Simulation summary

Calculations on [Ti(C4H5O4)(OH)3(H2O)] in aqueous solution (distorted octahedral, singlet, ligand bound by 2 carboxyl O, protonated at carboxyl O; ligand, in any protonation state: succinate) with ωB97M-V/SMD//B3LYP-D4 with no outer waters yield an intrinsic atomic orbital (IAO) charge of the Ti atom of 1.49 e, an intrinsic atomic orbital charge on the succinate ligand of -0.49 e, a mean partial charge per coordinated hydroxide in the intrinsic atomic orbital basis of -0.37 e, an OH2 ligand group charge from intrinsic atomic orbital analysis of 0.11 e and a maximum hydrogen IAO charge of 0.440 e.
With ωB97M-V/SMD//B3LYP-D4 with no outer waters, we obtain for [Ti(C2H3O3)(OH)3(H2O)] in aqueous solution (distorted octahedral, singlet, ligand bound by 1 alcohol OH and 1 carboxyl O, protonated at coordinated alcohol O; ligand, in any protonation state: glycolate) an intrinsic atomic orbital (IAO) charge of the Ti atom of 1.48 e, an intrinsic atomic orbital charge on the glycolate ligand of -0.50 e, a mean partial charge per coordinated hydroxide in the intrinsic atomic orbital basis of -0.37 e, an OH2 ligand group charge from intrinsic atomic orbital analysis of 0.14 e and a maximum hydrogen IAO charge of 0.435 e.